Computed values

With LDA, we obtain for an atomically thin sheet of monoclinic As2 S2 Se1 (P2₁/c) (layer number N = 1) a hole effective mass (harmonic mean over directions) of 1.165 m₀. Calculations on rhombohedral Ge1 Hf1 Mg2 O6 (R3) with HSE06 (remark: doubtful) yield a hole effective mass (harmonic mean over directions) of 1.585 m₀. With HSE06, we obtain for tetragonal Cl5 Cs2 Hf1 I1 (I4mm) a hole effective mass (harmonic mean over directions) of 1.113 m₀. Calculations on monoclinic As2 In2 O1 Rb2 (C2/m) with PBEsol (remark: doubtful) yield a hole effective mass (harmonic mean over directions) of 0.320 m₀. With r2SCAN, we obtain for monoclinic Cl1 Hg1 I3 In2 Pb1 (Cm) a hole effective mass (harmonic mean over directions) of 0.563 m₀ and an energy relative to the composition-weighted average of HgIn₂PbCl₄ and HgIn₂PbI₄ in their C2/m forms of -0.479 meV/atom. Calculations on Sb2S2Te (R-3m) with r²SCAN+D3(BJ) yield a hole effective mass (harmonic mean over directions) of 0.411 m₀. Calculations on monoclinic Ca4 Ge1 S3 Te2 (C2) with TASK yield a hole effective mass (harmonic mean over directions) of 0.672 m₀. Calculations on triclinic Al1 Ga1 Mg1 S3 Te1 (P1) with mBJ yield a hole effective mass (harmonic mean over directions) of 1.637 m₀. With HISS, we obtain for an atomically thin sheet of monoclinic Mo2 S1 Se2 Te1 (Cm) (thickness of 4 layers) (remark: doubtful) a hole effective mass (harmonic mean over directions) of 1.118 m₀. Calculations on an atomically thin sheet of rhombohedral Bi2 S1 Se2 (R3m) (thickness of 2 layers) with rVV10 yield a hole effective mass (harmonic mean over directions) of 0.730 m₀. With r2SCAN, we obtain for monoclinic La1 O8 Sc2 Y1 (Cm) (remark: doubtful: two programs disagree under PBEsol) a hole effective mass (harmonic mean over directions) of 2.260 m₀. With LDA, we obtain for Mg2SnSiAs4 (I-4) a hole effective mass (harmonic mean over directions) of 0.193 m₀.